harmonic transition-state theory on r2SCAN+rVV10//rev-vdW-DF2 predicts that P2* dissociation to 2 P* on Ru(10$\bar{1}$5) (remark: the same calculation in rev-vdW-DF2 missed its lab check on barriers; the saddle has no imaginary mode on a rigid slab) has a log10 of the forward rate constant in s⁻¹ (200 °C) of 12.2, a log10 of the forward rate constant in s⁻¹ (300 °C) of 12.3, a log10 of the forward rate constant in s⁻¹ (400 °C) of 12.3 and a log10 of the backward rate constant in s⁻¹ (300 °C, per site at unit coverages) of -4.4. harmonic transition-state theory on r2SCAN+rVV10//rev-vdW-DF2 gives H transfer from adsorbed CpH to the Al/Rh-terminated RhAl(110) surface to form adsorbed Cp (remark: the same calculation in rev-vdW-DF2 missed its lab check on barriers) a log10 of the forward rate constant in s⁻¹ (200 °C) of 4.7, a log10 of the forward rate constant in s⁻¹ (300 °C) of 6.3, a log10 of the forward rate constant in s⁻¹ (400 °C) of 7.3, a log10 of the backward rate constant in s⁻¹ (300 °C, per site at unit coverages) of 4.6 and a log10 of the reaction probability per collision from the gas (300 °C) of 0.0.